First-principles data

When W(NtBu)2(NMe2)2 adsorbed on fluorinated α-Al2O3(0001), with 15.3 bridging F per nm² (molecular adsorption, coverage 0.73 nm⁻²) is calculated with ωB97M-V//r2SCAN+rVV10 (remark: not checked against measurements), the adsorption energy (negative if bound) is -0.79 eV.

When Mo((CH3)3CN)2(N(CH3)2)2 adsorbed on Mo(110) precovered with 14.3 Si per nm² (simulation cell of 1.75 nm² in the surface plane) is calculated with r2SCAN+rVV10//rev-vdW-DF2 (remark: the same calculation in rev-vdW-DF2 missed its lab check on clean surfaces; an adsorbed state may be short-lived), the adsorption energy (negative if bound) is -2.49 eV and the change in adsorption energy from the clean surface (positive if weaker) is 2.78 eV.

When NF<sub>3</sub> on θ = 0.25 ML O (fcc hollows, 2×2) on Ir(111) (molecular adsorption, coverage 0.98 nm⁻²) is calculated with r2SCAN+rVV10 (remark: not checked against measurements; at best metastable, as a reacted form is lower in r2SCAN+rVV10), the adsorption energy (negative if bound) is -0.65 eV.

When acetic acid adsorbed on amorphous SiO2 with 4.1 Si-CH3 per nm² (molecular adsorption, coverage 0.69 nm⁻²) is calculated with rev-vdW-DF2//r2SCAN+rVV10 (remark: not checked against measurements; one small patch, and a learned potential made the glass; at best metastable, as a reacted form is lower in r2SCAN+rVV10), the adsorption energy (negative if bound) is -0.54 eV.